With r2SCAN, we obtain for scandium oxysulphide [P6_3/mmc, No. 194] a calculated Kane energy at the minimum direct band gap of 0.00 eV.

With r²SCAN+rVV10, we obtain for Ca2HgCdS4 [I-42m] a calculated Kane energy at the minimum direct band gap of 5.95 eV.

Calculations on Ga4V2O9 [P-3c1, No. 165] with r²SCAN+U yield a calculated Kane energy at the minimum direct band gap of 0.00 eV, a calculated absorption onset offset E_onset − Eg of 1.24 eV, a double refraction for 589 nm light of 0.087 and a real refractive index (589 nm) of 2.20.

Calculations on kesterite Ag2ZnGeS4 with r2SCAN yield a calculated Kane energy at the minimum direct band gap of 1.95 eV.

Calculations on monoclinic gadolinium molybdate with r2SCAN yield a calculated Kane energy at the minimum direct band gap of 0.00 eV.

Calculations on Y2Ge2O7 [P43212] with r2SCAN yield a calculated Kane energy at the minimum direct band gap of 1.53 eV.

With r²SCAN+rVV10, we obtain for Ga2SnTe [I-42d, No. 122] (gap: HSE06, wavelength: 193, thickness: 500) a calculated Kane energy at the minimum direct band gap of 5.20 eV.

Calculations on Au2(SeO3)2(SeO4) [Cmc2_1, No. 36] with r2SCAN yield a calculated Kane energy at the minimum direct band gap of 0.00 eV.